Relaxed structures from a DFT study of these cases, among others:
- the reaction Fe(CH3)* + F* + CH4(g) → Fe(CH3)2* + HF(g) at a top Fe atom (originally bonded to 5 F) on FeF3(01-12) at its fivefold site
- the reaction Fe(CH3)2* + F* → Fe vacancy + FeF(CH3)2(g) at a top Fe atom (originally bonded to 5 F) on FeF3(01-12) at its fivefold site
- the reaction Fe* + 3 F* → Fe vacancy + FeF3(g) at a top Fe atom (originally bonded to 5 F) on FeF3(01-12) at its fivefold site
- the reaction Fe* + 3 F* + 2 CH4(g) → Fe vacancy + FeF(CH3)2(g) + 2 HF(g) at a top Fe atom (originally bonded to 5 F) on FeF3(01-12) at its fivefold site
- the vacancy left by removing a top Fe atom (originally bonded to 5 F) and 3 F on FeF3(01-12) at its fivefold site
- the etch reaction FeF3(s) + 2 CH4(g) → FeF(CH3)2(g) + 2 HF(g) of bulk FeF3 (R-3c)
- the reaction Fe(CH3)* + F* + Al(CH3)3(g) → Fe(CH3)2* + AlF(CH3)2(g) at a top Fe atom (originally bonded to 5 F) on FeF3(01-12) at its fivefold site
- the reaction Fe* + 3 F* + 2 Al(CH3)3(g) → Fe vacancy + FeF(CH3)2(g) + 2 AlF(CH3)2(g) at a top Fe atom (originally bonded to 5 F) on FeF3(01-12) at its fivefold site

They can include metastable forms and reference structures, such as a clean host or a free molecule. Learned potentials proposed many of the starting structures, and made any amorphous part.

A slab (2 C, 88 F, 30 Fe and 6 H atoms, net moment 1.6 μB), relaxed in r2SCAN+rVV10 with the first 35 atoms held:
126
Lattice="11.2976 0 0 0.6226 11.7388 0 0 0 30" pbc="T T F"
F 10.87 0.518 6
F 6.476 2.865 6
F 2.081 5.213 6
F 8.985 7.561 6
F 4.59 9.909 6
F 7.945 0.934 7.412
F 1.896 1.211 7.366
F 3.55 3.282 7.412
F 8.799 3.559 7.366
F 10.453 5.63 7.413
F 4.404 5.906 7.366
F 6.058 7.978 7.412
F 11.307 8.254 7.366
F 1.664 10.325 7.412
F 6.913 10.602 7.366
Fe 0.173 0.32 7.643
Fe 7.076 2.668 7.643
Fe 2.681 5.016 7.643
Fe 9.584 7.363 7.643
Fe 5.19 9.711 7.643
Fe 3.586 1.542 8.136
Fe 10.489 3.89 8.136
Fe 6.094 6.238 8.136
Fe 1.7 8.586 8.136
Fe 8.603 10.933 8.136
F 5.468 1.692 8.249
F 1.074 4.04 8.248
F 7.977 6.388 8.249
F 3.582 8.736 8.249
F 10.486 11.083 8.249
F 10.709 2.02 8.266
F 6.314 4.368 8.265
F 1.92 6.716 8.266
F 8.823 9.063 8.266
F 4.428 11.411 8.266
F 0.755 0.179 9.607
F 7.634 2.517 9.607
F 3.245 4.911 9.622
F 10.133 7.242 9.624
F 5.818 9.526 9.569
F 9.953 4.32 9.843
F 3.096 1.85 9.878
F 5.594 6.693 9.86
F 1.295 9.022 9.884
F 8.034 11.334 9.854
F 9.706 0.381 11.042
F 0.185 2.486 11.039
F 5.305 2.667 11.135
F 7.106 4.835 11.099
F 0.912 5.117 11.082
F 2.751 7.218 11.147
F 7.811 7.442 11.123
F 9.599 9.535 11.094
F 4.582 0.051 11.316
F 3.505 9.79 11.308
Fe 5.407 9.909 11.319
Fe 0.287 0.595 11.379
Fe 7.203 2.943 11.384
Fe 2.801 5.301 11.423
Fe 9.71 7.629 11.428
Fe 3.726 1.76 11.746
Fe 10.661 4.122 11.673
Fe 6.264 6.471 11.726
Fe 8.77 11.17 11.675
Fe 1.879 8.816 11.785
F 2.8 3.43 11.887
F 7.298 1.116 12.03
F 9.033 3.126 11.98
F 4.645 5.5 11.996
F 9.764 5.784 12
F 11.566 7.801 11.954
F 1.003 10.505 11.992
F 2.084 0.807 12.057
F 5.418 8.2 12.149
F 7.139 10.19 12.081
F 6.666 3.414 13.232
F 11.059 1.043 13.253
F 2.361 5.761 13.291
F 9.199 8.069 13.265
F 11.311 3.916 13.412
F 9.422 11.09 13.457
F 4.219 1.466 13.582
F 6.811 6.402 13.604
F 2.48 8.742 13.595
F 3.878 3.914 14.092
F 11.352 9.129 14.229
F 8.97 4.212 14.547
F 10.811 6.302 14.612
F 7.056 11.419 14.628
H 5.99 9.238 14.736
H 4.5 10.259 14.678
Fe 7.398 3.233 14.935
Fe 0.343 0.889 15.013
F 8.312 1.612 15.037
Fe 9.986 7.98 15.013
F 1.806 10.959 14.975
F 2.044 1.818 15.094
Fe 3 5.381 15.054
F 4.735 6.184 15.162
Fe 3.883 2.4 15.276
Fe 10.767 4.456 15.281
C 5.156 9.647 15.308
Fe 8.915 11.42 15.29
Fe 1.615 8.916 15.405
Fe 6.618 6.477 15.523
F 5.793 2.407 15.592
F 1.357 4.615 15.587
F 8.461 6.977 15.622
F 2.325 7.089 15.586
F 8.976 9.537 15.617
F 10.909 2.506 15.665
F 10.745 11.694 15.817
H 4.614 8.917 15.891
F 6.889 4.699 16.058
Fe 6.017 11.164 16.262
F 4.083 0.789 16.356
F 3.589 3.902 16.424
F 11.318 8.23 16.399
F 10.156 4.849 16.897
F 6.229 7.456 16.944
F 2.512 9.41 16.862
F 7.816 11.595 16.911
H 4.468 9.996 17.924
C 5.533 10.207 17.896
H 6.155 9.327 18.021
H 5.83 11.047 18.537

A slab (2 C, 88 F, 30 Fe and 6 H atoms, net moment 1.6 μB), relaxed in r2SCAN+rVV10 with the first 35 atoms held:
126
Lattice="11.2976 0 0 0.6226 11.7388 0 0 0 30" pbc="T T F"
F 10.87 0.518 6
F 6.476 2.865 6
F 2.081 5.213 6
F 8.985 7.561 6
F 4.59 9.909 6
F 7.945 0.934 7.412
F 1.896 1.211 7.366
F 3.55 3.282 7.412
F 8.799 3.559 7.366
F 10.453 5.63 7.413
F 4.404 5.906 7.366
F 6.058 7.978 7.412
F 11.307 8.254 7.366
F 1.664 10.325 7.412
F 6.913 10.602 7.366
Fe 0.173 0.32 7.643
Fe 7.076 2.668 7.643
Fe 2.681 5.016 7.643
Fe 9.584 7.363 7.643
Fe 5.19 9.711 7.643
Fe 3.586 1.542 8.136
Fe 10.489 3.89 8.136
Fe 6.094 6.238 8.136
Fe 1.7 8.586 8.136
Fe 8.603 10.933 8.136
F 5.468 1.692 8.249
F 1.074 4.04 8.248
F 7.977 6.388 8.249
F 3.582 8.736 8.249
F 10.486 11.083 8.249
F 10.709 2.02 8.266
F 6.314 4.368 8.265
F 1.92 6.716 8.266
F 8.823 9.063 8.266
F 4.428 11.411 8.266
F 0.758 0.176 9.602
F 7.629 2.518 9.614
F 3.243 4.904 9.622
F 10.126 7.255 9.641
F 5.819 9.532 9.576
F 9.959 4.323 9.845
F 5.563 6.723 9.837
F 3.087 1.859 9.876
F 1.289 9.023 9.881
F 8.035 11.317 9.857
F 0.181 2.484 11.042
F 9.705 0.371 11.069
F 5.302 2.681 11.12
F 7.105 4.834 11.055
F 0.916 5.112 11.09
F 2.75 7.213 11.141
F 7.819 7.463 11.115
F 9.593 9.537 11.142
F 4.562 0.055 11.276
F 3.505 9.787 11.277
Fe 5.399 9.909 11.326
Fe 0.289 0.593 11.369
Fe 7.198 2.949 11.398
Fe 2.805 5.298 11.425
Fe 9.713 7.633 11.456
Fe 3.734 1.761 11.739
Fe 10.66 4.124 11.679
Fe 6.263 6.474 11.658
Fe 8.751 11.174 11.689
Fe 1.884 8.814 11.779
F 2.81 3.425 11.906
F 7.277 1.119 12.022
F 9.03 3.135 11.984
F 4.656 5.499 11.971
F 9.763 5.786 12.014
F 11.574 7.798 11.958
F 1.016 10.509 11.994
F 2.083 0.819 12.064
F 5.421 8.191 12.134
F 7.1 10.221 12.117
F 11.037 1.045 13.242
F 6.666 3.417 13.247
F 2.402 5.748 13.295
F 9.229 8.061 13.323
F 11.321 3.929 13.415
F 4.302 1.486 13.544
F 6.897 6.333 13.492
F 9.298 11.069 13.517
F 2.534 8.749 13.571
F 3.975 3.936 14.092
F 11.413 9.118 14.23
F 9.009 4.229 14.576
F 10.848 6.328 14.667
F 8.25 1.608 14.86
Fe 0.37 0.921 14.971
F 2.041 1.851 14.975
Fe 7.401 3.295 14.969
F 1.808 10.989 14.986
Fe 3.054 5.37 15.062
Fe 10.049 8.02 15.067
Fe 3.903 2.394 15.237
F 6.99 11.294 15.226
Fe 10.799 4.474 15.294
F 4.781 6.168 15.26
Fe 6.664 6.657 15.326
Fe 1.724 8.922 15.385
Fe 8.936 11.457 15.358
F 1.395 4.603 15.571
F 2.346 7.064 15.568
F 10.935 2.519 15.666
F 8.522 7.004 15.717
F 9.127 9.6 15.749
F 10.164 0.03 15.794
F 5.854 2.357 15.763
F 6.223 8.306 15.8
F 6.893 4.853 15.98
F 4.005 0.815 16.336
F 3.607 3.886 16.421
F 11.437 8.284 16.424
F 2.797 9.405 16.718
F 10.224 4.83 16.936
Fe 5.71 0.195 16.965
F 7.697 0.293 17.104
H 5.239 9.89 17.087
C 5.751 10.331 17.949
H 6.684 9.823 18.191
H 6.001 2.001 18.398
C 5.607 1.042 18.752
H 5.092 10.458 18.797
H 4.576 1.119 19.083
H 6.264 0.581 19.481

A slab (2 C, 88 F, 30 Fe and 6 H atoms, net moment 1 μB), relaxed in r2SCAN+rVV10 with the first 35 atoms held:
126
Lattice="11.2976 0 0 0.6226 11.7388 0 0 0 30" pbc="T T F"
F 10.87 0.518 6
F 6.476 2.865 6
F 2.081 5.213 6
F 8.985 7.561 6
F 4.59 9.909 6
F 7.945 0.934 7.412
F 1.896 1.211 7.366
F 3.55 3.282 7.412
F 8.799 3.559 7.366
F 10.453 5.63 7.413
F 4.404 5.906 7.366
F 6.058 7.978 7.412
F 11.307 8.254 7.366
F 1.664 10.325 7.412
F 6.913 10.602 7.366
Fe 0.173 0.32 7.643
Fe 7.076 2.668 7.643
Fe 2.681 5.016 7.643
Fe 9.584 7.363 7.643
Fe 5.19 9.711 7.643
Fe 3.586 1.542 8.136
Fe 10.489 3.89 8.136
Fe 6.094 6.238 8.136
Fe 1.7 8.586 8.136
Fe 8.603 10.933 8.136
F 5.468 1.692 8.249
F 1.074 4.04 8.248
F 7.977 6.388 8.249
F 3.582 8.736 8.249
F 10.486 11.083 8.249
F 10.709 2.02 8.266
F 6.314 4.368 8.265
F 1.92 6.716 8.266
F 8.823 9.063 8.266
F 4.428 11.411 8.266
F 0.771 0.18 9.606
F 7.686 2.515 9.59
F 3.258 4.874 9.611
F 10.176 7.22 9.596
F 5.711 9.594 9.682
F 3.006 1.98 9.832
F 9.971 4.316 9.856
F 5.558 6.649 9.853
F 1.199 9.023 9.86
F 8.104 11.359 9.86
F 5.332 2.723 10.985
F 7.819 7.404 11.026
F 4.58 0.132 11.094
F 9.73 0.395 11.066
F 0.203 2.508 11.068
F 7.102 4.827 11.053
F 0.928 5.077 11.074
F 2.698 7.193 11.107
F 9.628 9.539 11.066
F 3.439 9.781 11.209
Fe 0.317 0.608 11.372
Fe 7.212 2.931 11.352
Fe 2.812 5.293 11.385
Fe 9.698 7.639 11.358
Fe 5.336 9.985 11.518
Fe 3.759 1.782 11.613
Fe 10.661 4.133 11.708
Fe 6.27 6.458 11.689
Fe 1.851 8.829 11.71
Fe 8.804 11.171 11.711
F 2.129 0.838 12.04
F 7.298 1.117 12.012
F 9.022 3.165 12.013
F 2.915 3.463 12.027
F 4.636 5.489 12.007
F 9.788 5.82 12.012
F 11.51 7.855 11.999
F 7.195 10.189 12.018
F 0.996 10.527 12.028
F 5.413 8.126 12.051
F 11.096 1.115 13.221
F 6.639 3.394 13.209
F 9.073 8.094 13.192
F 2.283 5.709 13.251
F 4.465 1.683 13.362
F 4.952 10.423 13.4
F 11.271 4.025 13.485
F 6.875 6.247 13.462
F 2.393 8.659 13.515
F 9.457 11.04 13.473
F 11.322 8.889 14.605
F 8.966 4.198 14.725
F 6.436 8.555 14.747
F 8.338 1.642 14.787
F 4.536 6.478 14.793
F 1.984 10.991 14.847
F 7.218 11.269 14.82
Fe 0.442 0.943 14.942
Fe 7.353 3.247 14.907
F 10.719 6.352 14.877
Fe 9.697 7.949 14.923
Fe 2.859 5.616 15.013
H 3.817 9.075 14.989
F 2.11 1.822 15.051
Fe 4.056 2.052 15.186
F 3.817 3.951 15.256
Fe 5.648 10.262 15.272
Fe 10.776 4.448 15.419
Fe 6.407 6.715 15.371
Fe 1.753 9.115 15.375
Fe 9.033 11.503 15.411
F 4.149 0.273 15.749
F 5.923 2.311 15.725
F 10.981 2.515 15.687
F 1.38 4.673 15.735
F 6.63 4.804 15.7
F 8.31 6.969 15.73
F 2.12 7.22 15.72
F 10.947 11.676 15.672
F 9.117 9.552 15.75
C 4.06 9.325 16.033
H 3.507 10.123 16.519
H 4.237 8.452 16.647
F 5.877 7.064 17.042
F 1.197 9.456 17.021
F 8.017 0.243 17.079
F 10.218 4.769 17.066
H 6.968 9.341 17.151
C 6.225 10.131 17.226
H 6.643 11.131 17.309
H 5.46 9.91 17.957

A slab (2 C, 88 F, 30 Fe and 6 H atoms, net moment 1 μB), relaxed in r2SCAN+rVV10 with the first 35 atoms held:
126
Lattice="11.2976 0 0 0.6226 11.7388 0 0 0 30" pbc="T T F"
F 10.87 0.518 6
F 6.476 2.865 6
F 2.081 5.213 6
F 8.985 7.561 6
F 4.59 9.909 6
F 7.945 0.934 7.412
F 1.896 1.211 7.366
F 3.55 3.282 7.412
F 8.799 3.559 7.366
F 10.453 5.63 7.413
F 4.404 5.906 7.366
F 6.058 7.978 7.412
F 11.307 8.254 7.366
F 1.664 10.325 7.412
F 6.913 10.602 7.366
Fe 0.173 0.32 7.643
Fe 7.076 2.668 7.643
Fe 2.681 5.016 7.643
Fe 9.584 7.363 7.643
Fe 5.19 9.711 7.643
Fe 3.586 1.542 8.136
Fe 10.489 3.89 8.136
Fe 6.094 6.238 8.136
Fe 1.7 8.586 8.136
Fe 8.603 10.933 8.136
F 5.468 1.692 8.249
F 1.074 4.04 8.248
F 7.977 6.388 8.249
F 3.582 8.736 8.249
F 10.486 11.083 8.249
F 10.709 2.02 8.266
F 6.314 4.368 8.265
F 1.92 6.716 8.266
F 8.823 9.063 8.266
F 4.428 11.411 8.266
F 0.772 0.181 9.605
F 7.686 2.516 9.59
F 3.259 4.873 9.61
F 10.174 7.219 9.597
F 5.708 9.595 9.685
F 3.006 1.982 9.831
F 9.972 4.316 9.857
F 5.559 6.649 9.854
F 1.195 9.025 9.857
F 8.102 11.36 9.859
F 5.333 2.723 10.986
F 7.819 7.404 11.027
F 4.578 0.131 11.097
F 9.731 0.395 11.064
F 0.204 2.508 11.067
F 7.104 4.828 11.056
F 0.929 5.077 11.074
F 2.698 7.194 11.096
F 9.628 9.538 11.064
F 3.439 9.78 11.21
Fe 0.318 0.607 11.372
Fe 7.213 2.931 11.353
Fe 2.813 5.295 11.384
Fe 9.698 7.638 11.36
Fe 5.335 9.986 11.524
Fe 3.759 1.784 11.611
Fe 10.663 4.133 11.709
Fe 6.272 6.458 11.69
Fe 1.85 8.828 11.705
Fe 8.804 11.17 11.706
F 2.129 0.838 12.04
F 7.301 1.116 12.011
F 9.025 3.165 12.013
F 2.917 3.467 12.03
F 4.636 5.492 12.008
F 9.787 5.819 12.012
F 11.51 7.853 11.998
F 7.196 10.189 12.019
F 0.994 10.527 12.023
F 5.415 8.126 12.055
F 11.098 1.118 13.221
F 6.641 3.393 13.207
F 2.288 5.722 13.245
F 9.07 8.091 13.193
F 4.47 1.673 13.36
F 4.953 10.415 13.409
F 11.282 4.031 13.483
F 6.869 6.25 13.467
F 2.391 8.658 13.507
F 9.466 11.034 13.466
F 11.309 8.9 14.597
F 8.975 4.201 14.718
F 8.351 1.64 14.772
F 4.537 6.468 14.809
F 6.454 8.553 14.785
F 1.979 10.992 14.823
F 7.22 11.272 14.802
Fe 0.445 0.946 14.942
Fe 7.366 3.242 14.903
F 10.722 6.359 14.875
Fe 9.69 7.952 14.928
Fe 2.86 5.617 15.009
H 3.84 9.009 14.983
F 2.12 1.811 15.065
Fe 4.067 2.047 15.181
F 3.824 3.939 15.227
Fe 5.656 10.261 15.285
Fe 10.782 4.456 15.415
Fe 6.415 6.702 15.38
Fe 1.744 9.116 15.362
Fe 9.038 11.501 15.394
F 5.931 2.306 15.715
F 10.989 2.523 15.682
F 1.391 4.681 15.742
F 6.641 4.794 15.703
F 8.317 6.954 15.736
F 2.098 7.227 15.706
F 10.948 11.682 15.673
F 4.168 0.28 15.77
F 9.102 9.554 15.754
C 4.053 9.316 16.016
H 3.482 10.135 16.445
H 4.217 8.481 16.684
F 1.192 9.473 17.008
F 8.012 0.248 17.06
F 10.226 4.771 17.064
F 5.874 7.025 17.053
H 6.878 10.952 17.245
C 6.151 10.141 17.258
H 6.571 9.146 17.368
H 5.322 10.327 17.927

A slab (2 C, 88 F, 30 Fe and 6 H atoms, net moment 1 μB), relaxed in r2SCAN+rVV10 with the first 35 atoms held:
126
Lattice="11.2976 0 0 0.6226 11.7388 0 0 0 30" pbc="T T F"
F 10.87 0.518 6
F 6.476 2.865 6
F 2.081 5.213 6
F 8.985 7.561 6
F 4.59 9.909 6
F 7.945 0.934 7.412
F 1.896 1.211 7.366
F 3.55 3.282 7.412
F 8.799 3.559 7.366
F 10.453 5.63 7.413
F 4.404 5.906 7.366
F 6.058 7.978 7.412
F 11.307 8.254 7.366
F 1.664 10.325 7.412
F 6.913 10.602 7.366
Fe 0.173 0.32 7.643
Fe 7.076 2.668 7.643
Fe 2.681 5.016 7.643
Fe 9.584 7.363 7.643
Fe 5.19 9.711 7.643
Fe 3.586 1.542 8.136
Fe 10.489 3.89 8.136
Fe 6.094 6.238 8.136
Fe 1.7 8.586 8.136
Fe 8.603 10.933 8.136
F 5.468 1.692 8.249
F 1.074 4.04 8.248
F 7.977 6.388 8.249
F 3.582 8.736 8.249
F 10.486 11.083 8.249
F 10.709 2.02 8.266
F 6.314 4.368 8.265
F 1.92 6.716 8.266
F 8.823 9.063 8.266
F 4.428 11.411 8.266
F 0.777 0.188 9.602
F 7.666 2.512 9.604
F 3.275 4.876 9.598
F 10.175 7.2 9.596
F 5.713 9.604 9.68
F 8.031 11.393 9.825
F 3.078 1.956 9.864
F 9.963 4.311 9.855
F 5.586 6.642 9.865
F 1.195 9.033 9.854
F 9.725 0.394 10.974
F 0.926 5.086 11.046
F 2.707 7.213 11.042
F 9.622 9.514 10.974
F 0.209 2.507 11.059
F 5.336 2.703 11.095
F 7.09 4.813 11.086
F 7.833 7.392 11.085
F 4.593 0.15 11.169
F 3.45 9.795 11.21
Fe 0.299 0.607 11.371
Fe 7.226 2.917 11.377
Fe 2.808 5.314 11.357
Fe 9.718 7.632 11.362
Fe 5.349 9.989 11.517
Fe 8.805 11.155 11.6
Fe 3.749 1.787 11.714
Fe 10.673 4.129 11.698
Fe 6.271 6.451 11.719
Fe 1.866 8.835 11.702
F 2.106 0.836 12.039
F 9.041 3.157 12.012
F 2.889 3.491 12.006
F 4.613 5.516 12.021
F 9.803 5.812 12.018
F 11.525 7.862 11.999
F 7.22 10.169 11.994
F 0.982 10.522 12.002
F 7.351 1.102 12.052
F 5.422 8.128 12.057
F 10.995 1.078 13.206
F 6.697 3.362 13.241
F 2.227 5.852 13.186
F 9.185 8.133 13.218
F 9.543 10.946 13.337
F 5.011 10.431 13.392
F 4.327 1.69 13.517
F 11.293 3.974 13.466
F 6.867 6.223 13.493
F 2.374 8.655 13.492
F 2.041 1.892 14.747
F 3.859 4.133 14.667
F 9.003 4.109 14.776
F 10.785 6.298 14.757
F 6.515 8.531 14.789
F 1.947 11.04 14.782
Fe 0.381 0.941 14.942
Fe 2.862 5.75 14.912
F 4.572 6.538 14.862
Fe 9.81 7.914 14.946
F 11.453 8.848 14.933
F 7.202 11.232 14.901
Fe 7.331 3.254 14.967
H 3.529 0.15 15.108
Fe 9.059 11.375 15.146
F 8.22 1.604 15.187
Fe 3.824 2.358 15.332
Fe 5.573 10.139 15.278
Fe 10.846 4.434 15.396
Fe 6.456 6.712 15.42
Fe 2.028 9.166 15.421
F 3.937 9.139 15.514
F 5.758 2.396 15.648
F 1.482 4.67 15.631
F 8.399 6.923 15.699
F 11.021 2.516 15.751
F 6.663 4.807 15.778
F 2.131 7.228 15.79
F 9.119 9.507 15.755
F 10.833 11.705 15.751
C 4.646 11.714 16.072
H 4.822 0.648 16.368
H 3.935 11.518 16.867
F 3.36 2.693 17.007
F 10.349 4.868 17.036
H 7.04 9.378 17.044
F 5.982 7.068 17.093
F 1.729 9.701 17.089
C 6.157 9.989 17.224
H 5.35 9.431 17.689
H 6.38 10.923 17.724

A slab (2 C, 88 F, 30 Fe and 6 H atoms, net moment 1.8 μB), relaxed in r2SCAN+rVV10 with the first 35 atoms held:
126
Lattice="11.2976 0 0 0.6226 11.7388 0 0 0 30" pbc="T T F"
F 10.87 0.518 6
F 6.476 2.865 6
F 2.081 5.213 6
F 8.985 7.561 6
F 4.59 9.909 6
F 7.945 0.934 7.412
F 1.896 1.211 7.366
F 3.55 3.282 7.412
F 8.799 3.559 7.366
F 10.453 5.63 7.413
F 4.404 5.906 7.366
F 6.058 7.978 7.412
F 11.307 8.254 7.366
F 1.664 10.325 7.412
F 6.913 10.602 7.366
Fe 0.173 0.32 7.643
Fe 7.076 2.668 7.643
Fe 2.681 5.016 7.643
Fe 9.584 7.363 7.643
Fe 5.19 9.711 7.643
Fe 3.586 1.542 8.136
Fe 10.489 3.89 8.136
Fe 6.094 6.238 8.136
Fe 1.7 8.586 8.136
Fe 8.603 10.933 8.136
F 5.468 1.692 8.249
F 1.074 4.04 8.248
F 7.977 6.388 8.249
F 3.582 8.736 8.249
F 10.486 11.083 8.249
F 10.709 2.02 8.266
F 6.314 4.368 8.265
F 1.92 6.716 8.266
F 8.823 9.063 8.266
F 4.428 11.411 8.266
F 7.642 2.521 9.608
F 3.25 4.893 9.613
F 10.133 7.249 9.623
F 5.823 9.528 9.569
F 0.705 0.198 9.66
F 5.573 6.718 9.843
F 3.095 1.873 9.872
F 9.971 4.299 9.853
F 1.255 9.031 9.866
F 8.044 11.331 9.857
F 0.189 2.464 11.132
F 5.311 2.712 11.12
F 7.115 4.85 11.062
F 0.916 5.108 11.082
F 2.745 7.198 11.084
F 7.809 7.474 11.094
F 9.58 9.546 11.141
F 4.586 0.064 11.24
F 9.718 0.384 11.215
F 3.507 9.785 11.3
Fe 5.392 9.913 11.31
Fe 7.21 2.962 11.384
Fe 2.807 5.289 11.412
Fe 9.703 7.633 11.425
Fe 0.311 0.579 11.48
Fe 3.753 1.768 11.731
Fe 10.666 4.124 11.69
Fe 6.266 6.484 11.683
Fe 1.873 8.785 11.731
Fe 8.729 11.18 11.696
F 2.807 3.424 11.898
F 7.258 1.136 12.026
F 9.036 3.136 11.994
F 4.652 5.514 11.969
F 9.75 5.786 11.995
F 11.551 7.783 11.956
F 1.031 10.471 12.014
F 2.145 0.779 12.058
F 5.411 8.201 12.142
F 7.068 10.225 12.141
F 6.722 3.454 13.239
F 2.382 5.78 13.279
F 9.198 8.07 13.281
F 11.206 0.919 13.428
F 11.337 3.934 13.421
F 4.371 1.49 13.53
F 6.907 6.417 13.526
F 2.486 8.621 13.553
F 9.149 11.067 13.572
F 3.994 3.975 14.03
F 11.364 9.176 14.215
H 4.516 10.905 14.378
F 9.031 4.229 14.593
F 10.88 6.322 14.559
F 2.142 1.959 14.775
Fe 7.461 3.24 14.944
F 2.1 10.875 14.876
F 8.391 1.604 14.978
Fe 3.082 5.396 15.017
Fe 10.002 7.957 15.004
F 4.788 6.254 15.073
H 4.651 9.246 15.126
Fe 0.551 0.945 15.216
Fe 3.989 2.46 15.213
C 4.875 10.306 15.222
Fe 10.839 4.486 15.288
Fe 1.615 8.832 15.29
Fe 6.667 6.567 15.405
Fe 9.108 11.427 15.417
H 5.912 10.496 15.469
F 5.865 2.409 15.578
F 1.426 4.67 15.573
F 2.437 7.12 15.631
F 10.986 2.556 15.7
F 8.539 6.924 15.653
F 9.141 9.529 15.706
F 10.914 11.662 15.876
F 6.881 4.778 15.978
F 11.407 8.16 16.35
F 3.68 3.998 16.359
F 3.863 1.065 16.478
F 6.248 7.935 16.453
Fe 3.563 11.079 16.528
F 7.693 11.608 16.475
F 1.395 0.525 16.913
F 10.265 4.935 16.904
F 2.433 9.485 16.858
H 4.972 9.296 17.77
C 4.863 10.372 17.829
H 5.797 10.921 17.774
H 4.213 10.697 18.657

A molecule (2 C, 1 F, 1 Fe and 6 H atoms, net moment 3 μB), relaxed in r2SCAN+rVV10:
10
pbc="F F F"
Fe 0.438 -0.872 -0.016
F 1.228 -2.443 -0.044
C -1.394 -0.344 0.272
H -1.495 -0.172 1.347
H -1.735 0.521 -0.289
H -1.934 -1.248 -0.031
C 1.104 0.921 -0.262
H 1.002 1.142 -1.327
H 0.628 1.692 0.337
H 2.158 0.804 0.013
